Calculated properties

We ran PBE0@PBE on GeSiO$_4$ in Pmn2$_1$, orthorhombic and found that its calculated E$_g$ is 5.63 eV.

When B$_6$N$_5$P in R3, rhombohedral (-3.6% biaxial strain in the (0001) plane) is calculated with GFN1-xTB (tight binding), the calculated E$_g$ is 6.05 eV.

When TaRb$_3$O$_8$ in I$\bar{4}$2m, tetragonal (on the lattice of Cs3TaO8) is calculated with r2SCAN, the calculated E$_g$ is 3.71 eV.

We ran LDA on Ag6InSn in P4/mmm (+2% biaxial strain in the (001) plane) and found that its calculated E$_g$ is 0.00 eV.

We ran B3LYP on SnCd$_2$GeAs$_4$ in I$\bar{4}$, tetragonal (remark: doubtful: the run may have ended in a false, metastable or unconverged electronic or spin state) and found that its calculated E$_g$ is 0.18 eV.

When Cs$_2$SeBr$_6$ in Fm$\bar{3}$m, cubic is calculated with HSE06@PBE, the calculated E$_g$ is 2.59 eV.

When CsTlSnF6 in P3m1 is calculated with HSE06, the calculated E$_g$ is 6.26 eV.

We ran r2SCAN on TiNiPr$_2$O$_6$ in Fm$\bar{3}$m, cubic (at 12 GPa) and found that its calculated E$_g$ is 0.00 eV.

When ZnSnO$_2$ in Aem2, orthorhombic is calculated with GLLB-SC, the calculated E$_g$ is 2.70 eV.

We ran PBE on Ge$_2$Bi$_2$S$_2$Te$_3$ in Cm, monoclinic and found that its calculated E$_g$ is 0.67 eV.

We ran PBEsol on ScBaGeH in P3m1, trigonal (on the lattice of BaAlGeH) and found that its calculated E$_g$ is 0.92 eV.

When V$_3$Ag$_2$S$_6$Te in P$\bar{6}$2m, hexagonal (+2.4% uniaxial strain along [1-100], other dimensions held) is calculated with r2SCAN, the calculated E$_g$ is 0.00 eV.

We ran revTPSS on ScInN$_2$ in P3m1, trigonal and found that its calculated E$_g$ is 1.26 eV.

We ran PBE on InCdAlO$_4$ in R3m, rhombohedral and found that its calculated E$_g$ is 0.97 eV.

We ran HSEsol on CrLi$_2$Se$_2$ in P$\bar{4}$m2, tetragonal and found that its calculated E$_g$ is 0.00 eV.

We ran LDA on NiNb in R$\bar{3}$m, rhombohedral and found that its calculated E$_g$ is 0.00 eV.

We ran HSE03 on YScSi2O7 in C2/m (C2 order with 67% unlike pairs) and found that its calculated E$_g$ is 6.37 eV.

When Ni$_3$PtFe$_4$ in C2/m, monoclinic (+0.5% biaxial strain in the (001) plane) is calculated with PBE, the calculated E$_g$ is 0.00 eV.

When GeTi$_2$VO$_8$ in Cmm2, orthorhombic (on the lattice of HfTi2VO8) is calculated with PBE (remark: doubtful: the gap is so narrow that the bands may be crossed or inverted), the calculated E$_g$ is 0.03 eV.

We ran LDA on NbRu2IrO8 in Cmm2 (-1% uniaxial strain along [001]) and found that its calculated E$_g$ is 0.00 eV.

We ran GW (G₀W₀@PBE) on Al$_2$GaPAs$_2$ in P3m1, trigonal (+2.25% biaxial strain in the (0001) plane) and found that its calculated E$_g$ is 1.33 eV.

When NiAs-type MnSe in P63/mmc (+1% uniaxial strain along [1-100]) is calculated with LDA, the calculated E$_g$ is 0.00 eV. As measured, unstrained MnSe (NaCl type, Fm-3m) has a band gap of 2.5 eV.

When AlCuO$_2$ in P3m1, trigonal (at 4 GPa) is calculated with PBEsol+U, the calculated E$_g$ is 0.00 eV.

We ran PBE on CoFeAs$_2$ in Pmn2$_1$, orthorhombic (+2.4% biaxial strain in the (001) plane, other dimensions held) and found that its calculated E$_g$ is 0.00 eV.